First-principles data

| crystal | symmetry | system | functional | remark | CBM effective mass [m_e] |
|---|---|---|---|---|---|
| IMgS<sub>2</sub>Sb | C2/m | - | PBEsol+D3 | - | 0.36 |
| Fe<sub>2</sub>K<sub>6</sub>O<sub>5</sub> | Cm | - | DFT-r2SCAN | - | 0.94 |
| Pb2ScBiO6 | R-3 | +1.5% uniaxial strain along [0001], other dimensions held | mBJ | - | 0.56 |
| InAl4AsSb4 | I-4 | at 1 GPa | DFT-PBEsol | doubtful | 0.35 |
| defect chalcopyrite Al<sub>2</sub>CdS<sub>4</sub> | - | - | DFT-r2SCAN | - | 0.29 |
| BaO<sub>6</sub>Sc<sub>2</sub>Sr<sub>2</sub> | I4/mmm | - | DFT-PBEsol | - | 1.07 |
| BiCl<sub>5</sub> | P6<sub>3</sub>/mmc | - | DFT-r2SCAN | - | 0.41 |
| RuP4 | C2221 | on the lattice of FeP4 | r2SCAN+rVV10 | - | 0.33 |
| Ga3BPAs2Sb | P1 | - | DFT-PBEsol | doubtful | 0.18 |
| C6H18B3Cl6N3Ge3 | R3c | - | r2SCAN+D3(BJ) | - | 0.99 |
| BrOY | P4/nmm | lattice fixed to that of SbOBr | r2SCAN+rVV10 | - | 0.64 |
| BeMnO<sub>2</sub> | I-42d | - | mBJ | not the ground state | 0.46 |
| CaMgRb<sub>2</sub>Sb<sub>2</sub> | Ima2 | - | DFT-PBEsol | - | 0.18 |
| C<sub>6</sub>N<sub>6</sub>O<sub>3</sub> | P2<sub>1</sub> | - | HSE06+D3(BJ) | - | 2.42 |
| AsCl<sub>2</sub>PTe<sub>2</sub> | Cm | - | OFR2 | - | 0.28 |
| 2H-CuGaO<sub>2</sub> | P6<sub>3</sub>/mmc | -1% [0001] uniaxial strain | DFT-PBEsol | - | 0.48 |
| CHP<sub>5</sub>O<sub>3</sub> | Cc | - | DFT (LDA) | - | 0.78 |
| FrHgLiSe<sub>2</sub> | I-4m2 | - | DFT-PBEsol | - | 0.10 |
| Al3As2Sb | P31m | - | DFT-r2SCAN | - | 0.15 |
| LiRhTlV | F-43m | lattice fixed to that of LiTaRhTl | DFT-PBEsol | - | 0.61 |
| C<sub>10</sub>H<sub>8</sub>Br<sub>2</sub>Cl<sub>2</sub>P<sub>2</sub>Pt | P-1 | - | rev-vdW-DF2 | - | 1.11 |
| C<sub>9</sub>H<sub>6</sub>CrO<sub>3</sub> | P2<sub>1</sub>/m | - | DFT (LDA) | - | 3.13 |
| C<sub>8</sub>H<sub>8</sub>OS<sub>2</sub> | P-1 | +1.5% biaxial (001) strain at constant perpendicular cell length | rVV10 | doubtful | 4.47 |
| MgMnO<sub>6</sub>Sn<sub>2</sub> | R3 | - | r2SCAN+rVV10 | - | 0.28 |